formula & space group & system & functional & result \\
\hline
LiBaN & #131 & (001) surface plane & r²SCAN & surface energy 0.58 J/m2 \\
Sc$_{4}$Ge$_{3}$ & #220 & face: (1 0 0) & a learned potential, on slabs that it relaxed and DFT didn't & mean surface energy of the equilibrium shape, from slabs that a learned potential relaxed and DFT didn't 1.65 J/m²; share of the equilibrium shape on its main form of face, from slabs that a learned potential relaxed and DFT didn't 66 %; flatness of the equilibrium shape, from slabs that a learned potential relaxed and DFT didn't 1; elongation of the equilibrium shape, from slabs that a learned potential relaxed and DFT didn't 1; sphericity of the equilibrium shape, from slabs that a learned potential relaxed and DFT didn't 0.98; share of the equilibrium shape on {100}, from slabs that a learned potential relaxed and DFT didn't 13.3 % \\